First-principles data

Q: What does rev-vdW-DF2 give for the reaction Ru(dmpd)2* → Ru(CH3C(CH2)CC(CH2)CH3)(dmpd)* + H* on Ru(10-11) (dmpd: 2,4-dimethylpentadienyl) (remark: the barrier may be far too high, as the path may not begin at the reactant's lowest pose)?
A: The C-H distance in the transition state (breaking bond) is 1.44 Å, the magnitude of the transition state's imaginary frequency (rigid slab) is 193 cm-1, the net Bader charge on the adsorbate in the transition state is -0.39 e and the zero-point correction to the forward barrier is -0.20 eV.

Q: What does rev-vdW-DF2 give for HCOOH* dissociation to COOH* + H* at the (100) surface of iridium?
A: The C-H distance in the transition state (breaking bond) is 1.18 Å, the magnitude of the transition state's imaginary frequency (rigid slab) is 348 cm-1, the net Bader charge on the adsorbate in the transition state is -0.24 e and the zero-point correction to the forward barrier is -0.08 eV.